[r²SCAN] Ca2Pd2Cu [Immm]: C11 = 126 GPa, C12 = 75.7 GPa, C13 = 37.3 GPa, C22 = 127 GPa, C23 = 40.3 GPa, C33 = 110 GPa
[r²SCAN] PdZr₂S₄ [#8]: C46 = -14.7 GPa
[r²SCAN] Sr₂Rh₅Ga₄ [#69]: C11 = 186 GPa, C12 = 54.4 GPa, C13 = 97.4 GPa, C22 = 135 GPa, C23 = 88.6 GPa, C33 = 170 GPa
[r2SCAN+rVV10] ScZrTe₄ [#10]: C46 = -3.9 GPa
[r²SCAN] FeCo₄Ga [#12]: C46 = 2.0 GPa
[r²SCAN] Sc₄Bi₂O [#139]: C11 = 180 GPa, C12 = 57.9 GPa, C13 = 58.7 GPa, C33 = 76.9 GPa, C44 = 31.4 GPa, C66 = 67.7 GPa
[r²SCAN] Zr₆ZnIn₅ [#65]: C11 = 143 GPa, C12 = 77.8 GPa, C13 = 83.1 GPa, C22 = 142 GPa, C23 = 83.8 GPa, C33 = 137 GPa
[r2SCAN+rVV10] BaLa2Te4 [Pnma]: C44 = 25.4 GPa, C55 = 17.7 GPa, C66 = 22.5 GPa